DFT results

triclinic MgPb6S7 in P-1, no. 2, antimony on the sulfur site (site 4 of 4), site fraction 1/14 / PET-OMAD-S (machine-learned potential) / ΔE_sub 2.17 eV
cubic iron monosilicide in Pm-3m, no. 221, arsenic on the silicon site, site fraction 1/16 / hybrid DFT (HSE06) / ΔE_sub 2.72 eV
hexagonal LaAuBi in P6_3/mmc, no. 194, palladium on the gold site, site fraction 1/12 / DFT (PBEsol) / ΔE_sub -0.11 eV
hexagonal Ba3ZrRu2O9 in P6_3/mmc, no. 194, phosphorus on the oxygen site (next to 2 Ru), site fraction 1/18 / hybrid DFT (HSE06) (remark: doubtful: the cells may differ in a second way, such as a distortion that only some of them made, so their differences needn't come from the stated change) / ΔE_sub 3.86 eV
orthorhombic silicon diselenide, molybdenum on the silicon site, site fraction 1/12 / r2SCAN+D3(BJ) / ΔE_sub 1.76 eV
tetragonal AgHg2GaSe4 in I-42m, no. 121, bismuth on the mercury site, site fraction 1/8 / DFT (PBEsol) (remark: doubtful) / ΔE_sub 0.89 eV
triclinic In5AlN5As in P1, no. 1, gallium on the indium site (site 3 of 5), site fraction 1/10 / SG4 (remark: doubtful: it includes the strain energy of another functional's geometry) / ΔE_sub -0.23 eV
RuRhCoAl3 in P3m1, Fe substituting for Al (next to 6 Al, 3 Co, 2 Rh and 3 Ru), 1 in 18 / PET-OMat-S (machine-learned potential) / ΔE_sub 1.65 eV